First-principles data

Within HSE06 hybrid DFT, K₂Ca₂BiAs (space group P4mm) (remark: doubtful: it includes the strain energy of another functional's geometry) is found to have a ΔH_mix relative to KCaAs (P4/nmm) and KCaBi (P4/nmm) of 14.20 meV/atom.